Calculated properties

[DFT (LDA)] wz-Al0.75Sc0.25N with Zr and compensating vacancies on 6.25% and 2.08% of the cation lattice sites, respectively, (0001) film, 0% biaxial strain, one Al32Sc12Zr3N48 SQS, lowest-barrier unconstrained switching path found, 48 f.u. (remark: not checked against measurements): ΔEsw (switching barrier) = 53.4 meV per formula unit